First-principles data

crystal & case & theory & remark & log₁₀ of the surface reaction probability per collision from the gas phase at 300 °C \\
\hline
reaction Co(iPr-dad)2* → Co(iPr-dad)* + iPr-dad* on Co/Si-terminated CoSi(100) precovered with 15.4 Si per nm² & 1.56 nm² cell, iPr-dad: 1,4-diisopropyl-1,4-diazabutadiene & harmonic transition-state theory on optB88-vdW//rev-vdW-DF2 & the same calculation in rev-vdW-DF2 missed its lab check on clean surfaces' barriers; the barrier may be far too high, as the path may not begin at the reactant's lowest pose; the surface itself rearranges; the layer is metastable; only an estimate, as no saddle converged & 0.0 \\